InTe2 in P-3m1 was studied in r2SCAN+rVV10, where its exfoliation energy equals 30.0 meV/Å² and its exfoliation energy without the dispersion term equals 16.4 meV/Å².
Within DFT (r2SCAN), NiHg2 in I4/mmm is found to have a net moment of 0.00 μB/atom.
In2TiTe4 in I-4 was studied in r2SCAN+rVV10, where its volume equals 35.2 Å³/atom.
Within HSE06+D3, RbGeBr3 in R3m is found to have a theoretical band gap of 1.20 eV. In experiments on RbGeBr3 (perovskite), the band gap is 2.74 eV.
Within DFT (r2SCAN), V4O in P4/nmm is found to have a volume of 11.8 Å³/atom.
Be3TeSe2 in Cmc21 was studied in r2SCAN+rVV10, where its volume equals 18.8 Å³/atom.
Within r2SCAN+D4, the (01-13) surface of 1T-SiTe2 in P-3m1 is found to have a work function of 4.89 eV.
Within r2SCAN+rVV10, RbNaLi6Si8O20 in P2/m is found to have a mean surface energy of the equilibrium shape of 0.66 J/m², a share of the equilibrium shape on its main form of face of 63 %, a flatness of the equilibrium shape of 3.62, an elongation of the equilibrium shape of 1.07, a sphericity of the equilibrium shape of 0.68 and a formation energy of a 5 nm particle of -2.724 eV per atom.